First-principles data

EtSH adsorbed on fluorinated β-Ga2O3(010), with 2.9 terminal F and 8.7 bridging F per nm², adsorbed without dissociation, 0.73/nm²; r2SCAN+rVV10 (remark: the surface is metastable, as it has a lower form; a bond of the surface opens); minimum S-Ga distance between adsorbate S and surface Ga: 2.36 Å; length of the shortest S-H···F H-bond, measured from the adsorbate H atom to the acceptor: 1.99 Å; largest Δd(S-C) on adsorption: 0.015 Å; largest Δd(S-H) on adsorption: 0.010 Å